| formula | symmetry | theory | V/N [Å3/atom] |
|---|---|---|---|
| SmPS | Pnma | DFT-r2SCAN | 21.2 |
| AlBTa4 | #124 | DFT-r2SCAN | 15.3 |
| Au5MnZn6 | #71 | DFT-r2SCAN | 15.5 |
| IInO6Sr2 | #12 | DFT-r2SCAN | 14.3 |
| CrNi2Pt8 | #12 | DFT-r2SCAN | 14.4 |
| GaO6SbSr2 | #14 | DFT-r2SCAN | 12.2 |
| Ga2IrSn | #63 | DFT-r2SCAN | 17.7 |
| Mg4GaSn3 | P4/mmm | DFT-r2SCAN | 22.3 |